{"compound": "low-density amorphous InGaZnO4 (4.75 g/cm³)", "system": "O atom (bonded to 2 Ga and 1 Zn; 3.93 Å from the defect) at an O vacancy holding one H (charge -1; as H on metal; the missing O was bonded to 3 In; nearest metals In at 1.6 Å, In at 1.9 Å, In at 2.1 Å, Zn at 3.0 Å and Zn at 3.3 Å)", "method": "HSE06 on r2SCAN geometries", "remark": "such values missed their lab check; a learned potential made the glass; it may ionize in a larger cell; metals trap two of the electrons, and in HSE06 such forms are almost never as stable as charge +1", "quadrupole coupling C_Q of ¹⁷O [MHz]": 5.46}
{"compound": "amorphous Al2O3 with 7.2 F per nm²", "system": "N atom (bonded to 2 C and Si, and to Al of the surface) of intact adsorbed SiMe3(NMe2), coverage 0.90 per nm²", "method": "r2SCAN+rVV10", "remark": "one small patch, and a learned potential made the glass; the surface is metastable, as it has a lower form; a bond of the surface opens", "shortest bond length N-C [Å]": 1.50, "longest bond length N-C [Å]": 1.51, "bond length N-Si [Å]": 1.85, "bond length N-Al (to the surface) [Å]": 2.02, "height above the adsorbate-free surface's top heavy atom [Å]": 0.5}
{"compound": "two-atom system of uncharged Ne and Si in free space", "system": "lowest electronic state found, relative to the separated-atom limit", "method": "scalar-relativistic ωB97M-V", "remark": "not checked against measurements", "interaction energy (1.4 Å apart) [eV]": 5.149, "interaction energy (1.5 Å apart) [eV]": 3.522, "interaction energy (1.6 Å apart) [eV]": 2.450, "interaction energy (1.8 Å apart) [eV]": 1.213, "interaction energy (2 Å apart) [eV]": 0.594, "interaction energy (2.2 Å apart) [eV]": 0.277}
{"compound": "4H-SiC", "system": "H(i)–C(i) center, ground-state configuration in each charge state", "method": "r²SCAN", "remark": "not checked against measurements", "transition level above valence band (0/-1) [eV]": 2.24, "pressure coefficient of the transition level's height above the valence band (0/-1) [meV/GPa]": -5, "pressure coefficient of the transition level's depth below the conduction band (0/-1) [meV/GPa]": 7}
{"compound": "wurtzite AlN containing 16.7 at.% indium relative to total cations", "system": "(0001) film, biaxial strain ε = -2%, one Al40In8N48 quasirandom cell, lowest-lying unconstrained +P to −P path found, 48 f.u.", "method": "GGA-PBEsol", "remark": "not checked against measurements", "switching barrier [meV per formula unit]": 104.4}
{"compound": "Mo(110) (clean surface)", "system": "reaction MoO2Br2 → MoO2Br2* (between the inhibitors) at a full inhibitor layer of bis(dimethylamino)dimethylsilane (bound by SiMe2(NMe2)2 → SiC6H17N2* + ½ H2; 2.0 per nm²), 10 Pa gas pressure, 1.54 nm² cell", "method": "transition-state theory on optB88-vdW//r2SCAN+rVV10", "remark": "not checked against measurements; from a constrained structure, not a true saddle; the adsorbed precursor is ionized, so this holds only at about one per cell; the inhibitors move aside, over an unknown barrier; the top may be a constrained point on the way into the layer; with estimated vibrations", "log10 of the rate constant of the reaction from the adsorbed state in s⁻¹ (400 °C)": 10.1}
{"compound": "HfSiO4", "space_group": "I41/amd", "system": "Cu migration by the interstitial mechanism, path: the lowest for long-range travel along one line, charge +2", "method": "r²SCAN", "remark": "the supercell may bias an open shell's anisotropy; not checked against measurements", "lowest principal value of the saddle's elastic dipole less the ground state's orientation average (positive if it expands the crystal) [eV]": -0.8, "middle principal value of the saddle's elastic dipole less the ground state's orientation average (positive if it expands the crystal) [eV]": 1.6, "highest principal value of the saddle's elastic dipole less the ground state's orientation average (positive if it expands the crystal) [eV]": 1.8}
{"compound": "a-HfO2/a-InGa3Zn2O8 stack", "system": "O atom (bonded to 2 Ga at 1.84 to 1.91 Å and 1 In at 2.16 Å; 3.1 Å into the amorphous InGa3Zn2O8 from the interface) in a stack", "method": "HSE", "remark": "one small model of the interface", "intrinsic-atomic-orbital (IAO) charge of O (ground state) [e]": -0.80}
{"compound": "amorphous In-Ga-Zn oxide (In:Ga:Zn = 10:1:1)", "system": "O atom (bonded to 4 In; 2.74 Å from the defect) at an O vacancy (charge 0; the missing O was bonded to 3 In; nearest metals In at 2.0 Å, In at 2.1 Å, In at 2.3 Å, In at 2.9 Å and Zn at 3.2 Å)", "method": "r²SCAN", "remark": "such values missed their lab check; a learned potential made the glass; it may ionize in a larger cell", "quadrupole coupling C_Q of ¹⁷O [MHz]": 4.20, "field-gradient asymmetry η": 0.43}
{"compound": "orthorhombic ZrSi", "space_group": "Cmcm", "system": "V_Zr-V_Si divacancy", "method": "r²SCAN", "remark": "this method missed its lab check on diffusion in compounds; a lower path may exist", "migration barrier (along b) [eV]": 2.88, "activation energy of diffusion, formation plus migration (along b, stoichiometric crystal at 300 °C) [eV]": 6.78}
{"compound": "pristine RuAl (110) facet", "system": "Cl atom (in BCl2; bonded to B, and to Ru of the surface; one of 2 alike) of reacted BCl3 (split into BCl2 (on Ru) and Cl (on Al and Ru)), coverage = 1.00/nm2", "method": "r2SCAN ΔSCF on r2SCAN+rVV10 geometries", "remark": "its lab check passed, but had no case like this; other products may be lower", "core-level Cl 2p3/2 binding energy (from the Fermi level, calibrated to one measured line) [eV]": 199.21}
{"compound": "β-ZrF4 (100) surface", "system": "reaction Zr* + 4 F* + HBr(g) → Zr vacancy + ZrF3Br(g) + HF(g) at a top Zr atom (originally bonded to 6 F), 1.54 nm² surface cell", "method": "r2SCAN+rVV10", "remark": "this method missed its lab check on which materials etch", "overall reaction energy per atom removed [eV]": 3.63}
{"compound": "alpha-GaN", "system": "point defect Rh(i), M_tot = 0 μ_B at q = +3, M_tot = 1 μ_B at q = +2", "method": "DD-r2SCAN", "remark": "such values missed their lab check", "vertical emission energy if radiative (electron capture at charge +3) [eV]": 1.75, "vertical photoionization energy (electron release from charge +2) [eV]": 3.41, "vertical emission energy if radiative (hole capture at charge +2) [eV]": 0.28, "vertical photoionization energy (hole release from charge +3) [eV]": 1.94}
{"compound": "baddeleyite-type HfO2", "system": "H(i)–Zr(Hf) center, spin-polarized, total moment 1 μB at charge state 0 and 0 μB at charge state -1, not the lowest-energy structure but a metastable one at charge state 0", "method": "r2SCAN + one-dimensional multiphonon theory with HSE06 coupling", "remark": "one charge is never the lowest (negative U); depends on where the coupling is taken; such values missed their lab check badly, and real capture can be far faster", "direct multiphonon capture cross-section at 300 K (electron capture at charge 0) [cm²]": 5.5e-16}
{"compound": "bare Rh(111)", "system": "reaction C5H5* → C5H4* + H* (ligand's decomposition on a metal; following CpH → C5H5* + H), 0.99 nm² cell", "method": "transition-state theory on r2SCAN+rVV10", "remark": "r2SCAN+rVV10's magnetism here may be an artefact", "log10 of the rate constant of crossing the barrier in s⁻¹ (100 °C)": -0.5, "log10 of the rate constant of crossing the barrier in s⁻¹ (200 °C)": 2.4, "log10 of the rate constant of crossing the barrier in s⁻¹ (300 °C)": 4.3, "log10 of the rate constant of crossing the barrier in s⁻¹ (400 °C)": 5.7}
{"compound": "ZB InP", "system": "point defect V(P), M_tot = 1 μ_B at q = +2, M_tot = 0 μ_B at q = +1", "method": "HSE", "remark": "one charge is never the lowest (negative U)", "transition level above valence band (+2/+1) [eV]": 0.10, "transition level below conduction band (+2/+1) [eV]": 1.25}
{"compound": "solid Ga(iPr-amd)2Cl", "system": "molecular crystal, space group C2/c, 2 formula units per primitive cell", "method": "rev-vdW-DF2", "mean Ga-Cl bond length [Å]": 2.233, "mean Ga-N bond length [Å]": 2.060, "shortest intermolecular Cl-H contact [Å]": 2.77, "shortest intermolecular C-C contact [Å]": 3.34, "shortest intermolecular H-H contact [Å]": 2.22, "shortest intermolecular Ga-C contact [Å]": 4.34}
{"compound": "hexafluoroacetylacetone (enol) adsorbed on Si0.5Ge0.5(100)-(2×1), with one H on each dimer atom", "system": "coverage 0.82 per nm², reacted: C5H3O2F6 (with H from the surface, on Si)", "method": "r2SCAN+rVV10", "remark": "not checked against measurements; one random arrangement of the alloy; other products may be lower", "reactive adsorption energy from the gas (negative if exothermic) [eV]": -1.69}
{"compound": "HF + Ti(OH)3(OTi(OH)3) → TiF(OH)3 + Ti(OH)4 (in water)", "system": "un-ionized molecules at 1 M in pure water, without explicit solvation", "method": "DLPNO-CCSD(T)/CBS//B3LYP-D4 plus ωB97M-V/SMD solvation", "remark": "checked against only a few measurements; the continuum hydrates HF too weakly", "Gibbs energy of reaction at 25 °C [kJ/mol]": -19.1}
{"compound": "missing oxygen atom near the interface of o-Hf0.5Zr0.5O2(100) on a-SiO2", "system": "0.3 Å into the orthorhombic Hf0.5Zr0.5O2 from interface 2, at a site bonded to 1 Hf + 1 Si + 1 Zr", "method": "HSE", "remark": "one site in one model", "net spin moment (charge state 0) [μB]": 0.00, "shortest distance across the vacancy, Si-Hf (charge state 0) [Å]": 2.99}
{"compound": "amorphous In-Ga-Zn-O (In:Ga:Zn = 3:1:2)", "system": "O atom (bonded to 3 In and 1 Zn; 2.68 Å from the defect) at an O vacancy holding one H (charge +1; as H on metal; the missing O was bonded to 2 In and 2 Zn; nearest metals Zn at 1.8 Å, In at 2.1 Å, In at 2.5 Å, Zn at 2.6 Å and In at 3.1 Å)", "method": "LAK on r2SCAN geometries", "remark": "such values missed their lab check; a learned potential made the glass", "quadrupole coupling C_Q of ¹⁷O [MHz]": -2.37}
{"compound": "free-standing Hf0.5Zr0.5O2 slab (parent phase: non-polar orthorhombic Pbcn, orientation: (010), cation layers: 8)", "system": "hkl relative to a 4.9 Å × 5.7 Å × 5.2 Å cell, alternating Hf and Zr cation planes, unpassivated", "method": "r2SCAN+rVV10", "remark": "not checked against measurements", "surface stress along the cell's 4.95 Å edge (positive if tensile) [N/m]": 1.05, "surface stress perpendicular to the cell's 4.95 Å edge (positive if tensile) [N/m]": 3.25, "magnitude of the shear surface stress along the cell's 4.95 Å edge [N/m]": 4.77}
{"compound": "thermally activated (plasma-free) ALD of CoAl on CoAl(110) exposing both Al and Co, exposures in the order Co(CH2CHCH2)(CO)3, AlCl3, H2", "system": "doses: 10 Pa for 2 s then 100 Pa for 10 s then 100 Pa for 10 s, with 5 s purges", "method": "a mean-field microkinetic model on r2SCAN+rVV10//rev-vdW-DF2 (worse than guessing on published processes)", "remark": "this model missed its lab check; growth from the precursor alone may be false; the model has no sink for the precursor's carbon, so any that stays limits growth; the slab's lower magnetic state isn't used; self-limited growth, off the film's composition", "net Al growth per cycle (200 °C) [atoms/nm²]": 0.00, "net Co growth per cycle (200 °C) [atoms/nm²]": 1.7}
{"compound": "gaseous Si2H6", "method": "PBE0-D3(BJ)", "Si-H distance [Å]": 1.49, "Si-Si distance [Å]": 2.34}